DFT results

Compound	Method	Energy from the start [eV]
SiC: 4H-SiC with 1 Al and 2 C added, and 2 Si removed, in charge state −1, structure f22872	PBEsol	-0.40
SiO2: α-quartz with 1 C and 3 N added, and 2 O removed, structure 58d383	PBEsol	-5.23
Si: the Si(001) surface with 2 F and 1 O added, structure 8dd124	PBEsol	-1.48
AlN: AlN with 2 O added and 3 N removed, in charge state +2, structure 45ce17	PBEsol	-0.43
HfO2: monoclinic HfO2 with 2 N and 1 O added, structure 6777be	PBEsol	0.75
GaN: the GaN(10−10) surface with 1 Ga and 4 H added, structure 9ca1e5	r2SCAN	-2.19
WSe2: monolayer WSe2 with 2 O and 1 H added, and 1 Se removed, structure db9fe0	PBEsol	-0.28
Ru: the Ru(0001) surface with 2 C and 2 O added, structure 444731	r2SCAN	-0.91
ZrO2: monoclinic ZrO2 with 1 N and 3 H added, and 2 O removed, in charge state +2, structure dfdfb8	PBEsol	-0.16
Ge: germanium with 1 B and 1 N added, and 3 Ge removed, in charge state −1, structure db0dca	r2SCAN	0.11
MoSe2: monolayer MoSe2 with 1 F, 1 Mo and 1 O added, and 1 Se removed, structure 80d7d1	PBEsol	-5.99
defective MoS2 monolayer with 2 extra C, 2 extra H and 2 missing S (model 659845)	r2SCAN	-0.45